Task: estimate the harmonic transition-state theory on r²SCAN+rVV10//rev-vdW-DF2 result for the reaction Ir(C2H4)(Cp)* → Ir(C2H4)* + (Cp)* on Ir(100) (remark: the same calculation in rev-vdW-DF2 missed its lab check on barriers).
Answer: log10 of the backward rate constant in s⁻¹ (300 °C, per site at unit coverages) -0.5